| formula | space group | system | functional | remark | electron affinity [eV] | experiment |
|---|---|---|---|---|---|---|
| cristobalite-type germania(001) slab | P41212, tetragonal | 9.1-Å-thick slab | PBE | - | 6.0 | - |
| Ga5P2As3(100) slab | Imm2, orthorhombic | 5.9-Å-thick slab | r2SCAN | - | 4.8 | - |
| γ-alane(010) slab | - | 7.3-Å-thick slab | PBEsol | doubtful: the cells may differ in a second way, such as a distortion that only some of them made, so their differences needn't come from the stated change | 4.5 | - |
| ZnMg3O4(11-20) slab | R-3m, rhombohedral | 7.6-Å-thick slab | PBE | - | 3.4 | - |
| wolframite-type scandium tantalate(010) slab | P2/c, monoclinic | 17.0-Å-thick slab | PBEsol | - | 3.0 | - |
| Pb2TeS(11-20) slab | R-3m, rhombohedral | 6.5-Å-thick slab | r2SCAN | - | 4.4 | - |
| GaAlN2 | P3m1 | (11-20) surface, 7.8 Å film | LDA | - | 3.7 | - |
| Ge2SeTe(010) slab | Cm, monoclinic | 4.0-Å-thick slab | PBEsol | - | 4.1 | - |
| arsenic selenide (As2Se3) | C2/m, monoclinic | ultrathin sheet, 2 ML | LDA | - | 4.5 | - |
| HgZnSeTe | P3m1 | (11-20) surface, 6.4 Å film | PBEsol | - | 3.9 | - |
| niobium(V) oxide (Nb2O5) | Pmmn, orthorhombic | (010) face, 12.9-Å-thick slab | PBEsol | - | 4.6 | Nb2O5 (phase not stated): electron affinity = 4.25 eV (from conduction band minimum versus vacuum) |
| beta-GaS | P63/mmc | sheet, 2 layers | rev-vdW-DF2 | - | 4.1 | - |
| CdZnSSe | R3m | (11-20) surface, 8.1 Å film | PBEsol | - | 4.1 | - |
| Bi3SbSe3Te3 | Pm, monoclinic | ultrathin sheet, 2 ML | PBE0@PBE | doubtful | 4.6 | - |
| CuPt-ordered In2PAs(11-20) slab | - | 8.5-Å-thick slab | HSE06@PBE | - | 3.8 | - |
| lead(II) fluoride (PbF2) | - | thin film exposing the (001) face, thickness of about 8 Å, with substitution of the outermost Pb by Cd | PBEsol | - | 3.6 | - |